DFT results

Q: What does HSE06 give for a (112̄0)-oriented trigonal Al₄PAsSb₂ surface (P3m1) (10.3 Å film)?
A: The ionization potential (IP) is 5.36 eV.

Task: estimate the PBEsol result for a (110)-oriented tetragonal SnPtO₄ surface (I4₁md) (6.9 Å film).
Answer: ionization potential (IP) 6.56 eV

Q: What does PBEsol give for a (100)-oriented orthorhombic BaCaSi surface (Pnma) (16.9 Å film)?
A: The ionization potential (IP) is 3.66 eV.

Task: estimate the rVV10 result for a 2D sheet of trigonal PtSnMoS₆ (P312) (2 layers) (remark: doubtful: the cells may differ in a second way, such as a distortion that only some of them made, so their differences needn't come from the stated change).
Answer: ionization potential (IP) 5.95 eV

Q: What does BEEF-vdW give for a (100)-oriented tetragonal AcZn₂VN₄ surface (I4̄2m) (10.7 Å film)?
A: The ionization potential (IP) is 5.24 eV.

Q: What does r²SCAN give for the (100) surface of NaZnAsO4 (I-4) (5.1 Å film)?
A: The ionization potential (IP) is 6.25 eV.

Task: estimate the SG4 result for a (001)-oriented monoclinic Ba₂MgO₃ surface (C2/c) (6.2 Å film).
Answer: ionization potential (IP) 3.97 eV

Task: estimate the HISS result for the (110) surface of Al2SiTe (I-42d) (18.9 Å film).
Answer: ionization potential (IP) 5.57 eV

Q: What does HSE06 give for a (100)-oriented tetragonal GaMoO₄F surface (P4/nmm) (16.9 Å film)?
A: The ionization potential (IP) is 9.16 eV.

Task: estimate the PBEsol+D3(BJ) result for a (100)-oriented orthorhombic HgGeSe surface (Pmn2₁) (11.6 Å film).
Answer: ionization potential (IP) 4.58 eV

Q: What does HSEsol give for a (010)-oriented monoclinic Li₂PbO₃ surface (C2/c) (9.3 Å film)?
A: The ionization potential (IP) is 6.53 eV.

Q: What does PBEsol give for a (010)-oriented orthorhombic Zn₃STe₂ surface (Imm2) (12.4 Å film)?
A: The ionization potential (IP) is 5.16 eV.

Q: What does r²SCAN give for a (101̄0)-oriented trigonal ScGaAl₂O₆ surface (P3̄m1) (8.2 Å film)?
A: The ionization potential (IP) is 6.41 eV.

Task: estimate the HLE16 result for a (010)-oriented arsenopyrite-type FeAsSe surface (11.6 Å film).
Answer: ionization potential (IP) 5.77 eV

Task: estimate the r²SCAN result for a (110)-oriented monoclinic CaBiS₂Br surface (C2/m) (7.7 Å film).
Answer: ionization potential (IP) 6.27 eV

Task: estimate the PBEsol result for a thin film exposing the (010) face of AcLaS₄ (about 8 Å thick (on the ordered crystal's own axes), with Y for the outermost Ac).
Answer: ionization potential (IP) 4.62 eV